First-principles data

MgCd₄Te₅ (Imm2), +2.4% (010) biaxial strain by MACE-MPA-0 (machine-learned potential) → mean atomic volume 37.4 A^3/atom
Pb3Sn2S2Se3 (R-3m) by PET-MAD-S 1.6 (machine-learned potential) → mean atomic volume 27.6 A^3/atom